rMS-RPBEl predicts that AuPd2NiSn2 in P3m1 has a V/N of 16.4 A^3/atom.

DFT (PBEsol) predicts that NiOsSc2 in P4/mmm, #123 has a bulk modulus of 144 GPa.